Formula  System  Method  Remark  Result
CH3CHCH2(ads) → CH3CHCH(ads) + H(ads) on Al-terminated NiAl(100)  -  r2SCAN+rVV10//rev-vdW-DF2  the same calculation in rev-vdW-DF2 missed its lab check  Ea from the adsorbed reactant 1.26 eV; energy of the activated complex relative to the reactant in the gas phase -0.55 eV
C2H5(ads) → C2H4(ads) + H(ads) on Al-terminated D023-ZrAl3(110)  -  optB88-vdW//rev-vdW-DF2  the same calculation in rev-vdW-DF2 missed its lab check  Ea from the adsorbed reactant 1.28 eV
the reaction Rh(MeCp)(chd)* → Rh(cyclo[C(CH2)CHCHCHCH])(chd)* + H* on Rh(211) precovered with 7.9 NH per nm²  1.78 nm² cell, chd: 1,3-cyclohexadiene  RPBE//rev-vdW-DF2  the reactant is unbound in this method, so this means little  Ea from the adsorbed reactant 1.99 eV
reaction Ir(CH2CHCHCH2)(Cp)* → Ir(cyclo[CCHCHCHCH])(CH2CHCHCH2)* + H* on Ir(100)  -  optB88-vdW//rev-vdW-DF2  the same calculation in rev-vdW-DF2 missed its lab check  Ea from the adsorbed reactant 0.62 eV; energy of the activated complex relative to the reactant in the gas phase -0.81 eV